Calculated properties

At the DFT (r2SCAN) level, Ba₂Hf₇O₁₆ [R-3] shows a mass density of 9.14 g/cc, a ΔE vs. competing phases of 46 meV atom⁻¹ and a cohesive energy (E_coh) of 7.46 eV/atom.